{"formula": "FeCo3", "sg": "R-3m", "case": "Va_{Fe}^× defect, 36-atom supercell", "xc": "BEEF-vdW", "remark": "doubtful", "total spin moment m_s of the cell [μB]": 64.59}
{"formula": "HfPtNiZn", "sg": "I-4m2", "case": "(100) surface, 4.0 Å film", "xc": "hybrid DFT (HSE06)", "remark": "doubtful: it includes the strain energy of another functional's geometry", "surface formation energy [J/m²]": 1.85}
{"formula": "Sc3In2Al3N8", "sg": "P3m1", "case": "Va_{In}^× defect (site 2 of 2), 48-atom supercell", "xc": "DFT (r2SCAN)", "mean outward displacement of first-shell atoms from the defect site [angstrom]": 0.174, "largest displacement magnitude among host-lattice atoms [angstrom]": 0.211}
{"formula": "Ag4CuIn", "sg": "Cm", "xc": "WC", "DOS near E_F (about ±0.4 eV) [states/eV per atom]": 0.285}
{"formula": "Au6InSn3", "sg": "Cmc21", "case": "C_{i}^× defect, 40-atom supercell, referenced to the pure elements", "xc": "hybrid DFT (HSE06)", "remark": "doubtful: it includes the strain energy of another functional's geometry", "formation enthalpy [eV]": 3.92}
{"formula": "V3W2Mo3", "sg": "Immm", "case": "(100) surface plane, thickness t = 6.1 Å", "xc": "DFT-PBEsol", "DOS near E_F (about ±0.2 eV) [states/eV per atom]": 1.029}
{"formula": "Sc5Si2Te2", "sg": "Cmce", "xc": "r2SCAN+SOC", "remark": "doubtful: it includes the strain energy of another functional's geometry", "enthalpy of formation [eV/atom]": -1.08}
{"formula": "CaAg2ZnF8", "sg": "C2/m", "case": "(010) surface plane, thickness t = 6.9 Å", "xc": "PET-MAD-S 1.6 (machine-learned potential)", "surface formation energy [J/m²]": 0.50}
{"formula": "Nb5Cu", "sg": "P4/mmm", "xc": "DFT-PBEsol", "volume per atom [Å³ per atom]": 16.5}
{"formula": "Ta6Zn7", "sg": "R-3m", "case": "(10-11) surface plane, thickness t = 8.5 Å", "xc": "HISS", "remark": "doubtful: it includes the strain energy of another functional's geometry", "surface formation energy [J/m²]": 2.72}
{"formula": "In2GaAlP4", "sg": "Pc", "case": "neutral In-on-Al antisite, 32-atom cell, from the pure elements", "xc": "hybrid DFT (HSE06)", "formation enthalpy [eV]": 0.71}
{"formula": "Y3LuAs2SbBi", "sg": "Pm", "xc": "PET-OMat-S (machine-learned potential)", "volume per atom [Å³ per atom]": 27.3}
{"formula": "wolframite-type nickel(II) molybdate", "case": "Bi_{Mo} defect, substitution level 1/8", "xc": "SOGGA", "remark": "not the ground state", "total spin moment m_s of the cell [μB]": 15.01, "max. atomic spin moment m_s [μB]": 1.477}
{"formula": "Hf3Zr2CN4", "sg": "I4/mmm", "case": "(110) surface plane, thickness t = 9.1 Å", "xc": "DFT (r2SCAN)", "theoretical bandgap [eV]": 0.00}
{"formula": "HfZrTi2Si8", "sg": "Pmm2", "case": "Zr_{Hf}^× defect, 48-atom supercell, referenced to the pure elements", "xc": "PET-OMat-S (machine-learned potential)", "formation enthalpy [eV]": -0.28}
{"formula": "Al2Ga2N2PSb", "sg": "Amm2", "xc": "PET-OMat-S (machine-learned potential)", "volume per atom [Å³ per atom]": 17.1}
{"formula": "NbCo2Ni2Ag", "sg": "Imm2", "xc": "DFT (LDA)", "DOS near E_F (about ±0.4 eV) [states/eV per atom]": 1.045, "spin polarization P close to the Fermi level [%]": -11.93, "max. atomic spin moment m_s [μB]": 0.257}
{"formula": "Pt2Ni3Al5", "sg": "P2/m", "case": "(110) surface plane, thickness t = 5.4 Å", "xc": "DFT-PBEsol", "surface formation energy [J/m²]": 1.99}
{"formula": "MgCr5Te6Se2", "sg": "R3m", "xc": "DFT (r2SCAN)", "remark": "doubtful: the average over energy may be far from the value at the Fermi level itself, and can even change the other way", "DOS near E_F (about ±0.4 eV) [states/eV per atom]": 0.260}
{"formula": "Zr8Si", "sg": "I4/mmm", "xc": "hybrid DFT (HSE06)", "enthalpy of formation [eV/atom]": -0.12}
{"formula": "MnGeCl4", "sg": "C2/m", "xc": "MS0", "remark": "doubtful: it includes the strain energy of another functional's geometry", "enthalpy of formation [eV/atom]": -1.06}
{"formula": "Sr2OTe", "sg": "Cmcm", "case": "(100) surface plane, thickness t = 10.6 Å", "xc": "SevenNet-0+D3(BJ) (machine-learned potential)", "surface formation energy [J/m²]": 0.71}
{"formula": "Pb2AlTaO6", "sg": "Fm-3m", "xc": "HSEsol", "theoretical widest gap in the density of states around E_F [eV]": 3.639, "theoretical energy gap between occupied and unoccupied states [eV]": 3.639}
{"formula": "cubic monocalcium silicate perovskite", "case": "Ir_{Si} defect, substitution level 1/7", "xc": "DFT (r2SCAN)", "total spin moment m_s of the cell [μB]": 1, "max. atomic spin moment m_s [μB]": 0.483}
{"formula": "Zr3AlC", "sg": "Cmcm", "case": "neutral Al-on-Zr antisite (14-fold site), 30-atom cell, from the pure elements", "xc": "hybrid DFT (HSE06)", "remark": "doubtful: it includes the strain energy of another functional's geometry", "formation enthalpy [eV]": 1.71}
{"formula": "MgHf2Ir3", "sg": "P4/mmm", "case": "(101) surface plane, thickness t = 6.0 Å", "xc": "hybrid DFT (HSE06)", "DOS near E_F (about ±0.2 eV) [states/eV per atom]": 0.478}
{"formula": "Y3RhGe3", "sg": "P-1", "case": "As substituting for Ge (next to 1 Ge, 3 Rh and 5 Y), 1 in 12", "xc": "DFT (r2SCAN)", "energy of substitution [eV]": -0.50}
{"formula": "Ti2Pt2NiCuAl2", "sg": "P-4m2", "case": "Zn substituting for Cu, 1 in 4", "xc": "DFT (r2SCAN)", "energy of substitution [eV]": 0.14}
{"formula": "Ti2Al", "sg": "P-62m", "case": "Va_{Ti}^× defect (next to 6 Al and 6 Ti), 36-atom supercell", "xc": "DFT (r2SCAN)", "mean outward displacement of first-shell atoms from the defect site [angstrom]": 0.005, "largest displacement magnitude among host-lattice atoms [angstrom]": 0.064}
{"formula": "WTlOBr4", "sg": "P-1", "case": "P_{O} defect, substitution level 1/4", "xc": "r2SCAN+rVV10", "DOS near E_F (about ±0.4 eV) [states/eV per atom]": 0.437}
{"formula": "RuRh2Co", "sg": "P4/mmm", "case": "(110) surface plane, thickness t = 7.5 Å", "xc": "DFT (LDA)", "E_vac − E_F [eV]": 5.33}
{"formula": "LaAuSTe", "sg": "R-3m", "case": "two-dimensional structure, 1-layer-thick film", "xc": "HSE12s", "remark": "doubtful", "theoretical direct gap E_g,dir [eV]": 0.541}